1. hercynite (FeAl2O4): DFT-PBE site magnetic moment (max.) 3.16 Bohr magnetons, saturation magnetisation μ_0M_s 0.00 T, magnitude of the spin polarization at the Fermi level 0.0 %, FM stabilisation energy against the most favourable competing order -31 meV per magnetic atom
2. Ti6SnBAs in P-6, without spin polarization: DFT-r2SCAN ΔH_f -0.66 eV/atom
3. P4N3Cl11 in P1: DFT-r2SCAN ΔH_f -0.71 eV/atom
4. InTaOBr4 in P4: DFT-r2SCAN calculated density 5.13 g/cm3, ΔE vs. competing phases 58 meV per atom, cohesion energy 4.02 eV/atom
5. TlNb(CN)3 in P-3m1: DFT-r2SCAN calculated smallest direct gap 0.27 eV
6. CuZn2GaS4 in I-4: DFT-r2SCAN calculated E_gap 1.64 eV
7. BaAlBO4 in I-4: DFT-r2SCAN calculated density 4.19 g/cm3, ΔE vs. competing phases 146 meV per atom, cohesion energy 6.28 eV/atom
8. LiCu3O4 in C2/m: r2SCAN+rVV10 ΔH_f -0.99 eV/atom
9. CsAgTe2 in I4/mmm: r2SCAN+rVV10 ΔH_f -0.60 eV/atom
10. Cs2LiAgF6 in P-3m1: DFT-r2SCAN (remark: the magnetic order is undecided) site magnetic moment (max.) 0.92 Bohr magnetons, saturation magnetisation μ_0M_s 0.13 T, FM stabilisation energy against the most favourable competing order 0.0 meV per magnetic atom
11. LiSc2Cl6 in P4_2/mnm: DFT-r2SCAN average volume per atom 22.6 Å³/atom
12. Cs2TlF3 in P-3m1: DFT-HSE06 average volume per atom 26.1 Å³/atom
13. Sc6Ru2In in Immm: DFT-r2SCAN ΔH_f -0.45 eV/atom
14. CuCoO2(OH)2 in Pm: r2SCAN+rVV10 net magnetic moment μ 0.00 μB per atom
15. TaOs2B in Cmcm: DFT-r2SCAN net magnetic moment μ 0.00 μB per atom
16. Tl4SnSe2S2 in Cc: r2SCAN+rVV10 ΔH_f -0.48 eV/atom
17. CsFe2O4 in P-62c: r2SCAN+U calculated density 3.97 g/cm3, ΔE vs. competing phases 110 meV per atom
18. BiHgS2Cl in P21/m: vdW-DF3-opt2 calculated density 6.56 g/cm3
19. Zn3PI3 in C222_1: DFT-PBE calculated smallest direct gap 1.90 eV
20. Mg2Al2SbN5 in Pna2_1: r2SCAN+rVV10 calculated density 4.06 g/cm3, ΔE vs. competing phases 31 meV per atom, cohesion energy 4.79 eV/atom
21. HgBeCrF4 in P4/n: DFT-r2SCAN calculated density 4.81 g/cm3, ΔE vs. competing phases 59 meV per atom, cohesion energy 4.23 eV/atom
22. Ba2CrRuO6 in P-6m2: DFT-r2SCAN net magnetic moment μ 0.00 μB per atom
23. rhombohedral Al4C3 in R-3m: DFT-PBE calculated density 2.93 g/cm3, ΔE vs. competing phases -90 meV per atom, cohesion energy 5.42 eV/atom; vs observed: density = 2.99 g/cm³ (hexagonal)
24. CoFeO(PO4) in Imma: DFT-r2SCAN ΔH_f -1.89 eV/atom